Computed values

Formula & Symmetry & System & Method & Remark & Result \\
\hline
ZnCaBaS₃ & Cmcm & neutral S self-interstitial, 36-atom cell, from the pure elements & SevenNet-0 (machine-learned potential) & - & defect formation energy 1.00 eV \\
Mg₂SbAsSe₆ & R3 & - & rev-vdW-DF2 & doubtful & hole effective mass m_h* harmonically averaged over directions 0.438 m₀ \\